Relaxed structures from a DFT study of Al(CH3CH(CH2)CH3)Cp adsorbed on Al-terminated D023-ZrAl3(110)

They can include metastable forms and reference structures, such as a clean host or a free molecule. Learned potentials proposed many of the starting structures, and made any amorphous part.

A slab (Al111C9H14Zr30), relaxed in rev-vdW-DF2 with the first 80 atoms held:
164
Lattice="16.5987 0 0 -7.5872 14.7631 0 0 0 27.5" pbc="T T F"
Al 8.299 0 6
Al 15.389 0.738 6
Al 5.881 1.476 6
Al 12.971 2.215 6
Al 3.462 2.953 6
Al 10.552 3.691 6
Al 1.044 4.429 6
Al 8.134 5.167 6
Al -1.375 5.905 6
Al 5.715 6.643 6
Al -3.794 7.382 6
Al 3.296 8.12 6
Al 10.386 8.858 6
Al 0.878 9.596 6
Al 7.968 10.334 6
Al -1.541 11.072 6
Al 5.549 11.81 6
Al -3.959 12.549 6
Al 3.131 13.287 6
Al -6.378 14.025 6
Al 3.546 0.37 7.417
Zr 10.692 1.2 7.417
Zr 1.07 1.753 7.417
Al 8.216 2.583 7.417
Al -1.292 3.323 7.417
Zr 5.854 4.153 7.417
Zr 12.831 4.705 7.417
Al 3.379 5.535 7.417
Al 10.47 6.275 7.417
Zr 1.017 7.105 7.417
Zr 7.994 7.658 7.417
Al -1.458 8.488 7.417
Al 5.633 9.228 7.417
Zr -3.82 10.058 7.417
Zr 3.157 10.611 7.417
Al 10.303 11.441 7.417
Al 0.796 12.181 7.417
Zr 7.942 13.011 7.417
Zr -1.68 13.563 7.417
Al 5.466 14.393 7.417
Al 8.299 0 8.834
Al 15.389 0.738 8.834
Al 5.881 1.476 8.834
Al 12.971 2.215 8.834
Al 3.462 2.953 8.834
Al 10.552 3.691 8.834
Al 1.044 4.429 8.834
Al 8.134 5.167 8.834
Al -1.375 5.905 8.834
Al 5.715 6.643 8.834
Al -3.794 7.382 8.834
Al 3.296 8.12 8.834
Al 10.386 8.858 8.834
Al 0.878 9.596 8.834
Al 7.968 10.334 8.834
Al -1.541 11.072 8.834
Al 5.549 11.81 8.834
Al -3.959 12.549 8.834
Al 3.131 13.287 8.834
Al -6.378 14.025 8.834
Zr 3.488 0.276 10.25
Al 10.634 1.106 10.25
Al 1.127 1.846 10.25
Zr 8.273 2.676 10.25
Zr -1.349 3.229 10.25
Al 5.797 4.059 10.25
Al 12.889 4.799 10.25
Zr 3.436 5.629 10.25
Zr 10.413 6.182 10.25
Al 0.96 7.012 10.25
Al 8.051 7.752 10.25
Zr -1.401 8.582 10.25
Zr 5.576 9.134 10.25
Al -3.877 9.964 10.25
Al 3.214 10.704 10.25
Zr 10.36 11.534 10.25
Zr 0.738 12.087 10.25
Al 7.885 12.917 10.25
Al -1.623 13.657 10.25
Zr 5.523 14.487 10.25
Al 8.303 0.008 11.584
Al 5.88 1.477 11.587
Al 3.466 2.949 11.586
Al 1.044 4.429 11.583
Al -1.377 5.907 11.583
Al -3.795 7.384 11.581
Al 10.386 8.854 11.582
Al 7.97 10.337 11.585
Al 5.552 11.798 11.586
Al 3.117 13.284 11.585
Al 15.37 0.75 11.724
Al 12.985 2.207 11.728
Al 10.533 3.688 11.73
Al 8.152 5.156 11.725
Al 5.7 6.648 11.723
Al 3.315 8.104 11.724
Al 0.862 9.601 11.721
Al -1.525 11.059 11.724
Al -3.97 12.556 11.7
Al -6.38 14.014 11.705
Zr -3.827 10.047 13.047
Zr -1.671 13.57 13.047
Al 5.434 14.337 12.974
Zr 10.704 1.169 13.111
Zr 1.065 1.755 13.053
Zr 5.851 4.132 13.058
Zr 12.829 4.716 13.056
Zr 1.008 7.083 13.05
Zr 8.002 7.675 13.053
Zr 3.165 10.614 13.058
Zr 7.908 13.017 13.098
Al 3.483 0.262 13.34
Al -1.341 3.256 13.346
Al 8.274 2.652 13.428
Al 3.42 5.597 13.401
Al 10.423 6.216 13.39
Al -1.413 8.556 13.387
Al 5.581 9.124 13.413
Al 0.73 12.075 13.399
Al 10.38 11.594 13.458
Al 5.872 1.468 14.237
Al 3.456 2.936 14.235
Al 1.035 4.418 14.235
Al -1.376 5.903 14.237
Al -3.796 7.391 14.228
Al 10.386 8.884 14.227
Al 7.982 10.333 14.232
Al 5.532 11.754 14.249
Al 3.088 13.229 14.249
Al 0.694 14.742 14.233
Al -1.527 11.044 14.545
Al 15.415 0.797 14.587
Al 12.976 2.308 14.609
Al 10.542 3.736 14.568
Al 8.146 5.166 14.553
Al 5.697 6.637 14.556
Al 3.3 8.097 14.557
Al 0.866 9.583 14.551
Al -3.891 12.53 14.637
Al -6.392 14.093 14.657
Al 5.516 14.574 15.527
C -4.385 13.214 16.741
C -5.66 13.938 16.748
H 3.074 13.194 16.821
H -3.42 13.703 16.884
H 1.858 0.245 16.951
H 10.658 0.926 17.015
C -4.679 11.862 17.07
C -6.664 12.981 17.094
H -3.946 11.061 17.159
C 10.529 11.72 17.239
H 8.87 13.196 17.188
C 5.093 13.79 17.32
H 10.004 10.786 17.427
H 5.575 12.796 17.35
C 3.604 13.672 17.678
C 10.557 0.281 17.903
H 9.483 0.193 18.131
H 5.612 14.408 18.078
H 11.043 0.794 18.749
H 3.793 11.75 18.699
C 3.388 12.756 18.887
H 2.317 12.655 19.124
H 3.896 13.165 19.776

A slab (Al111C9H14Zr30), relaxed in rev-vdW-DF2 with the first 80 atoms held:
164
Lattice="16.5987 0 0 -7.5872 14.7631 0 0 0 27.5" pbc="T T F"
Al 8.299 0 6
Al 15.389 0.738 6
Al 5.881 1.476 6
Al 12.971 2.215 6
Al 3.462 2.953 6
Al 10.552 3.691 6
Al 1.044 4.429 6
Al 8.134 5.167 6
Al -1.375 5.905 6
Al 5.715 6.643 6
Al -3.794 7.382 6
Al 3.296 8.12 6
Al 10.386 8.858 6
Al 0.878 9.596 6
Al 7.968 10.334 6
Al -1.541 11.072 6
Al 5.549 11.81 6
Al -3.959 12.549 6
Al 3.131 13.287 6
Al -6.378 14.025 6
Al 3.546 0.37 7.417
Zr 10.692 1.2 7.417
Zr 1.07 1.753 7.417
Al 8.216 2.583 7.417
Al -1.292 3.323 7.417
Zr 5.854 4.153 7.417
Zr 12.831 4.705 7.417
Al 3.379 5.535 7.417
Al 10.47 6.275 7.417
Zr 1.017 7.105 7.417
Zr 7.994 7.658 7.417
Al -1.458 8.488 7.417
Al 5.633 9.228 7.417
Zr -3.82 10.058 7.417
Zr 3.157 10.611 7.417
Al 10.303 11.441 7.417
Al 0.796 12.181 7.417
Zr 7.942 13.011 7.417
Zr -1.68 13.563 7.417
Al 5.466 14.393 7.417
Al 8.299 0 8.834
Al 15.389 0.738 8.834
Al 5.881 1.476 8.834
Al 12.971 2.215 8.834
Al 3.462 2.953 8.834
Al 10.552 3.691 8.834
Al 1.044 4.429 8.834
Al 8.134 5.167 8.834
Al -1.375 5.905 8.834
Al 5.715 6.643 8.834
Al -3.794 7.382 8.834
Al 3.296 8.12 8.834
Al 10.386 8.858 8.834
Al 0.878 9.596 8.834
Al 7.968 10.334 8.834
Al -1.541 11.072 8.834
Al 5.549 11.81 8.834
Al -3.959 12.549 8.834
Al 3.131 13.287 8.834
Al -6.378 14.025 8.834
Zr 3.488 0.276 10.25
Al 10.634 1.106 10.25
Al 1.127 1.846 10.25
Zr 8.273 2.676 10.25
Zr -1.349 3.229 10.25
Al 5.797 4.059 10.25
Al 12.889 4.799 10.25
Zr 3.436 5.629 10.25
Zr 10.413 6.182 10.25
Al 0.96 7.012 10.25
Al 8.051 7.752 10.25
Zr -1.401 8.582 10.25
Zr 5.576 9.134 10.25
Al -3.877 9.964 10.25
Al 3.214 10.704 10.25
Zr 10.36 11.534 10.25
Zr 0.738 12.087 10.25
Al 7.885 12.917 10.25
Al -1.623 13.657 10.25
Zr 5.523 14.487 10.25
Al 1.053 4.428 11.541
Al 5.873 1.479 11.587
Al 3.45 2.957 11.599
Al -1.376 5.896 11.574
Al 12.803 7.38 11.58
Al 10.383 8.853 11.583
Al 7.97 10.332 11.585
Al 5.55 11.812 11.582
Al 3.132 13.288 11.585
Al 0.714 14.761 11.582
Al 15.37 0.759 11.729
Al 12.982 2.206 11.724
Al 10.53 3.703 11.724
Al 8.145 5.158 11.723
Al 5.699 6.653 11.725
Al 3.316 8.112 11.721
Al 0.866 9.61 11.717
Al -1.516 11.057 11.717
Al -3.958 12.548 11.691
Al -6.364 14.024 11.702
Zr 1.008 7.099 13.037
Zr -3.823 10.033 13.037
Zr 7.94 13.016 13.039
Zr -1.66 13.572 13.043
Zr 10.68 1.193 13.054
Zr 1.055 1.75 13.143
Zr 5.838 4.137 13.061
Zr 12.828 4.72 13.055
Zr 7.997 7.671 13.054
Zr 3.167 10.623 13.053
Al -1.365 3.27 13.336
Al 3.486 0.249 13.407
Al 8.259 2.662 13.415
Al 3.421 5.606 13.397
Al 10.417 6.199 13.411
Al -1.406 8.576 13.405
Al 5.585 9.152 13.401
Al 10.355 11.525 13.383
Al 0.754 12.101 13.403
Al 5.493 14.464 13.379
Al 8.305 -0.001 14.233
Al 5.881 1.463 14.239
Al 1.019 4.49 14.154
Al -1.394 5.934 14.216
Al 12.8 7.386 14.231
Al 10.381 8.862 14.231
Al 7.969 10.349 14.233
Al 5.56 11.816 14.233
Al 3.129 13.288 14.238
Al 3.479 2.925 14.254
Al -1.52 11.063 14.55
Al -3.928 12.512 14.47
Al 15.328 0.719 14.597
Al 12.977 2.208 14.569
Al 10.538 3.699 14.56
Al 8.137 5.165 14.558
Al 5.696 6.653 14.563
Al 3.302 8.112 14.559
Al 0.876 9.6 14.556
Al -6.398 13.97 14.63
Al 0.724 2.252 15.939
H 1.637 5.354 16.298
H -0.658 4.31 16.704
H -6.383 12.517 16.705
C -6.588 13.571 16.901
C 0.273 3.854 17.096
H -4.531 14.446 17.078
H 7.784 13.575 17.184
C -5.609 14.557 17.194
H 3.078 3.625 17.341
C 1.334 4.954 17.294
C 8.732 14.103 17.268
H -0.099 6.579 17.548
C -0.095 0.635 17.747
C 1.318 0.949 17.68
C 2.611 4.422 17.946
H 15.723 1.285 18.141
H 0.001 3.459 18.096
H 3.359 5.221 18.064
C 0.771 6.148 18.068
H 1.813 1.764 18.206
H 1.525 6.944 18.184
H 2.398 4.009 18.947
H 0.443 5.837 19.074

A slab (Al111C9H14Zr30), relaxed in rev-vdW-DF2 with the first 80 atoms held:
164
Lattice="16.5987 0 0 -7.5872 14.7631 0 0 0 27.5" pbc="T T F"
Al 8.299 0 6
Al 15.389 0.738 6
Al 5.881 1.476 6
Al 12.971 2.215 6
Al 3.462 2.953 6
Al 10.552 3.691 6
Al 1.044 4.429 6
Al 8.134 5.167 6
Al -1.375 5.905 6
Al 5.715 6.643 6
Al -3.794 7.382 6
Al 3.296 8.12 6
Al 10.386 8.858 6
Al 0.878 9.596 6
Al 7.968 10.334 6
Al -1.541 11.072 6
Al 5.549 11.81 6
Al -3.959 12.549 6
Al 3.131 13.287 6
Al -6.378 14.025 6
Al 3.546 0.37 7.417
Zr 10.692 1.2 7.417
Zr 1.07 1.753 7.417
Al 8.216 2.583 7.417
Al -1.292 3.323 7.417
Zr 5.854 4.153 7.417
Zr 12.831 4.705 7.417
Al 3.379 5.535 7.417
Al 10.47 6.275 7.417
Zr 1.017 7.105 7.417
Zr 7.994 7.658 7.417
Al -1.458 8.488 7.417
Al 5.633 9.228 7.417
Zr -3.82 10.058 7.417
Zr 3.157 10.611 7.417
Al 10.303 11.441 7.417
Al 0.796 12.181 7.417
Zr 7.942 13.011 7.417
Zr -1.68 13.563 7.417
Al 5.466 14.393 7.417
Al 8.299 0 8.834
Al 15.389 0.738 8.834
Al 5.881 1.476 8.834
Al 12.971 2.215 8.834
Al 3.462 2.953 8.834
Al 10.552 3.691 8.834
Al 1.044 4.429 8.834
Al 8.134 5.167 8.834
Al -1.375 5.905 8.834
Al 5.715 6.643 8.834
Al -3.794 7.382 8.834
Al 3.296 8.12 8.834
Al 10.386 8.858 8.834
Al 0.878 9.596 8.834
Al 7.968 10.334 8.834
Al -1.541 11.072 8.834
Al 5.549 11.81 8.834
Al -3.959 12.549 8.834
Al 3.131 13.287 8.834
Al -6.378 14.025 8.834
Zr 3.488 0.276 10.25
Al 10.634 1.106 10.25
Al 1.127 1.846 10.25
Zr 8.273 2.676 10.25
Zr -1.349 3.229 10.25
Al 5.797 4.059 10.25
Al 12.889 4.799 10.25
Zr 3.436 5.629 10.25
Zr 10.413 6.182 10.25
Al 0.96 7.012 10.25
Al 8.051 7.752 10.25
Zr -1.401 8.582 10.25
Zr 5.576 9.134 10.25
Al -3.877 9.964 10.25
Al 3.214 10.704 10.25
Zr 10.36 11.534 10.25
Zr 0.738 12.087 10.25
Al 7.885 12.917 10.25
Al -1.623 13.657 10.25
Zr 5.523 14.487 10.25
Al -3.784 7.38 11.542
Al 8.3 0.001 11.582
Al 5.882 1.477 11.585
Al 3.464 2.951 11.582
Al 1.036 4.432 11.587
Al -1.388 5.91 11.6
Al 10.386 8.848 11.573
Al 7.966 10.333 11.579
Al 5.545 11.806 11.583
Al 3.132 13.285 11.585
Al 15.391 0.738 11.691
Al 12.985 2.213 11.703
Al 10.533 3.712 11.729
Al 8.145 5.158 11.724
Al 5.693 6.655 11.723
Al 3.308 8.111 11.723
Al 0.862 9.605 11.725
Al -1.521 11.065 11.721
Al -3.972 12.562 11.717
Al -6.354 14.01 11.717
Zr 10.69 1.205 13.04
Zr 1.09 1.762 13.043
Zr -3.83 10.051 13.037
Zr 7.938 12.986 13.037
Zr 5.843 4.146 13.054
Zr 12.816 4.704 13.142
Zr 1 7.09 13.061
Zr 7.991 7.673 13.054
Zr 3.159 10.623 13.054
Zr -1.67 13.575 13.053
Al 10.397 6.222 13.333
Al 3.504 0.291 13.403
Al 8.242 2.652 13.377
Al -1.352 3.202 13.408
Al 3.422 5.615 13.415
Al -1.416 8.559 13.399
Al 5.58 9.152 13.411
Al 10.355 11.529 13.406
Al 0.747 12.105 13.401
Al 5.518 14.479 13.384
Al 8.31 0.005 14.233
Al 5.879 1.477 14.238
Al 3.468 2.952 14.233
Al 1.044 4.416 14.239
Al -3.817 7.442 14.155
Al 10.367 8.886 14.214
Al 7.962 10.339 14.231
Al 5.544 11.815 14.231
Al 3.132 13.302 14.233
Al -1.359 5.879 14.255
Al 15.423 0.702 14.468
Al -6.357 14.016 14.55
Al 12.949 2.161 14.632
Al 10.488 3.669 14.597
Al 8.14 5.161 14.569
Al 5.701 6.652 14.56
Al 3.3 8.117 14.558
Al 0.859 9.606 14.562
Al -1.535 11.065 14.559
Al -3.961 12.552 14.556
Al 12.456 5.212 15.939
H -3.305 8.338 16.314
H 13.033 0.727 16.714
H 11.021 7.232 16.681
C 12.805 1.778 16.902
H 14.842 2.699 17.072
C 11.958 6.802 17.09
H 10.579 1.732 17.192
C 13.763 2.785 17.194
C 11.515 2.28 17.276
C -3.615 7.932 17.305
H -1.834 6.656 17.386
H 11.501 9.516 17.527
C 13.078 3.923 17.682
C 11.672 3.579 17.754
C -2.336 7.438 17.982
H 10.879 4.212 18.149
H 11.68 6.401 18.085
H -1.615 8.259 18.115
C -4.226 9.111 18.065
H 13.557 4.751 18.206
H -3.498 9.928 18.195
H -2.556 7.018 18.979
H 12.032 8.791 19.064

A slab (Al111C9H14Zr30), relaxed in rev-vdW-DF2 with the first 80 atoms held:
164
Lattice="16.5987 0 0 -7.5872 14.7631 0 0 0 27.5" pbc="T T F"
Al 8.299 0 6
Al 15.389 0.738 6
Al 5.881 1.476 6
Al 12.971 2.215 6
Al 3.462 2.953 6
Al 10.552 3.691 6
Al 1.044 4.429 6
Al 8.134 5.167 6
Al -1.375 5.905 6
Al 5.715 6.643 6
Al -3.794 7.382 6
Al 3.296 8.12 6
Al 10.386 8.858 6
Al 0.878 9.596 6
Al 7.968 10.334 6
Al -1.541 11.072 6
Al 5.549 11.81 6
Al -3.959 12.549 6
Al 3.131 13.287 6
Al -6.378 14.025 6
Al 3.546 0.37 7.417
Zr 10.692 1.2 7.417
Zr 1.07 1.753 7.417
Al 8.216 2.583 7.417
Al -1.292 3.323 7.417
Zr 5.854 4.153 7.417
Zr 12.831 4.705 7.417
Al 3.379 5.535 7.417
Al 10.47 6.275 7.417
Zr 1.017 7.105 7.417
Zr 7.994 7.658 7.417
Al -1.458 8.488 7.417
Al 5.633 9.228 7.417
Zr -3.82 10.058 7.417
Zr 3.157 10.611 7.417
Al 10.303 11.441 7.417
Al 0.796 12.181 7.417
Zr 7.942 13.011 7.417
Zr -1.68 13.563 7.417
Al 5.466 14.393 7.417
Al 8.299 0 8.834
Al 15.389 0.738 8.834
Al 5.881 1.476 8.834
Al 12.971 2.215 8.834
Al 3.462 2.953 8.834
Al 10.552 3.691 8.834
Al 1.044 4.429 8.834
Al 8.134 5.167 8.834
Al -1.375 5.905 8.834
Al 5.715 6.643 8.834
Al -3.794 7.382 8.834
Al 3.296 8.12 8.834
Al 10.386 8.858 8.834
Al 0.878 9.596 8.834
Al 7.968 10.334 8.834
Al -1.541 11.072 8.834
Al 5.549 11.81 8.834
Al -3.959 12.549 8.834
Al 3.131 13.287 8.834
Al -6.378 14.025 8.834
Zr 3.488 0.276 10.25
Al 10.634 1.106 10.25
Al 1.127 1.846 10.25
Zr 8.273 2.676 10.25
Zr -1.349 3.229 10.25
Al 5.797 4.059 10.25
Al 12.889 4.799 10.25
Zr 3.436 5.629 10.25
Zr 10.413 6.182 10.25
Al 0.96 7.012 10.25
Al 8.051 7.752 10.25
Zr -1.401 8.582 10.25
Zr 5.576 9.134 10.25
Al -3.877 9.964 10.25
Al 3.214 10.704 10.25
Zr 10.36 11.534 10.25
Zr 0.738 12.087 10.25
Al 7.885 12.917 10.25
Al -1.623 13.657 10.25
Zr 5.523 14.487 10.25
Al 8.293 0.006 11.549
Al 5.889 1.467 11.597
Al 3.469 2.947 11.586
Al 1.041 4.43 11.582
Al -1.375 5.908 11.585
Al -3.792 7.384 11.583
Al 10.385 8.859 11.586
Al 7.967 10.329 11.582
Al 5.549 11.808 11.58
Al 3.119 13.283 11.562
Al 15.364 0.754 11.718
Al 12.988 2.209 11.717
Al 10.536 3.704 11.721
Al 8.149 5.158 11.724
Al 5.702 6.65 11.722
Al 3.317 8.104 11.723
Al 0.865 9.601 11.72
Al -1.512 11.064 11.735
Al -3.966 12.561 11.705
Al -6.381 14.027 11.686
Zr 10.688 1.188 13.044
Zr 1.071 1.776 13.041
Zr -3.812 10.061 13.049
Zr 3.172 10.612 13.048
Zr 7.921 12.996 13.037
Zr 5.849 4.132 13.061
Zr 12.838 4.72 13.053
Zr 1.016 7.092 13.054
Zr 8.005 7.667 13.053
Zr -1.668 13.553 13.133
Al 0.786 12.095 13.322
Al 3.471 0.258 13.398
Al 8.259 2.658 13.414
Al -1.342 3.25 13.402
Al 3.43 5.611 13.416
Al 10.427 6.202 13.399
Al -1.408 8.541 13.369
Al 5.591 9.146 13.409
Al 10.36 11.532 13.399
Al 5.523 14.484 13.414
Al 8.362 0.015 14.17
Al 3.453 2.946 14.237
Al 1.041 4.433 14.233
Al -1.373 5.905 14.238
Al -3.792 7.394 14.236
Al 10.398 8.869 14.234
Al 7.974 10.332 14.229
Al 5.554 11.807 14.231
Al 3.17 13.284 14.197
Al 5.849 1.477 14.251
Al -6.43 14.044 14.457
Al 15.374 0.754 14.551
Al 12.976 2.218 14.557
Al 10.545 3.698 14.558
Al 8.153 5.161 14.559
Al 5.711 6.648 14.557
Al 3.31 8.115 14.562
Al 0.871 9.602 14.562
Al -1.532 11.003 14.599
Al -3.976 12.505 14.642
Al -1.004 13.443 15.933
H 2.176 12.708 16.254
H 8.569 0.173 16.765
H -5.273 12.094 16.765
C -4.247 12.432 16.928
H -4.444 14.67 16.874
C -3.846 13.789 17.103
C 0.606 13.94 17.087
C 1.819 13.012 17.267
H -3.199 10.512 17.429
C -3.187 11.6 17.406
H 3.276 14.634 17.394
H 0.7 11.14 17.458
C -2.537 13.801 17.622
C -2.142 12.424 17.833
C 1.477 11.711 17.992
C 2.978 13.736 17.958
H -2.033 14.684 18.015
H 2.363 11.064 18.075
H 3.861 13.082 18.052
H 0.178 14.145 18.09
H -1.227 12.088 18.316
H 1.117 11.917 19.015
H 2.683 14.056 18.971
